formula & case & method & remark & C_Q (e²qQ/h) of ⁶⁷Zn [MHz] & ηQ \\
\hline
a-InGaZnO₄ (cooling rate 270 K/ps) & Zn atom (bonded to 3 O; to 4 O without the defect; 2.63 Å from the defect) at an O vacancy holding one H (charge +1; as H on metal; the missing O was bonded to 1 In, 1 Ga and 2 Zn; nearest metals Zn at 1.6 Å, In at 2.2 Å, Zn at 2.6 Å, Ga at 3.1 Å and In at 3.4 Å) & r²SCAN & such values missed their lab check; a learned potential made the glass; includes a lasting rearrangement of the glass & 49.1 & 0.20 \\